DFT-r2SCAN run on β-Ga2O3 (C2/m), N on O's site next to Zn on Ga's site, charge 0, on the O site with 3 Ga at 1.84 to 1.94 Å and the Ga site with 4 O at 1.84 to 1.87 Å (remark: such values missed their lab check, which had only other elements) finished: Ga 2p E_B(defective) − E_B(pristine) in the initial-state picture for an atom 2.3 Å from the defect centre = 0.09 eV, Ga 2p E_B(defective) − E_B(pristine) in the initial-state picture for an atom 2.6 Å from the defect centre = 0.01 eV, Ga 2p E_B(defective) − E_B(pristine) in the initial-state picture for an atom 3.1 Å from the defect centre = 0.54 eV, Ga 2p E_B(defective) − E_B(pristine) in the initial-state picture for an atom 3.8 Å from the defect centre = 0.54 eV, Ga 2p E_B(defective) − E_B(pristine) in the initial-state picture for an atom 3.9 Å from the defect centre = -0.28 eV